compound; space group; system; functional; calculated band gap Eg [eV]
Fe2Ir4Au3; C2/m; -; PBEsol+DMFT; 0.00
VBSe; R-3m; -; HSE06; 0.00
Cs2SnBrCl3I2; Aem2; -; EV93; 1.57
SrCaFePbO6; F-43m; -; PBEsol+DMFT; 0.00
Hf2VS2Se4; P-3m1; -; r²SCAN+D3(BJ)+SOC; 0.00
sodium silver iodide (NaAgI6); P-1; (001) plane strained biaxially by +0.75%; MS-PBEl; 0.65
Cs2Ag2HfSe4; C222; -; LDA; 1.55
GeSi11; P31m; -; LDA; 0.31